Computed values

## osmium monosilicide in Pm-3m, cubic, freestanding 3.95 nm (110) film, decomposed using atomic-sphere projections, conduction along [001] at 300 K, film of 19 atomic planes
DFT (r2SCAN) results
fraction of the ballistic conductance carried by surface states (more than 75% of their weight within 5 Å of the surface): 24 %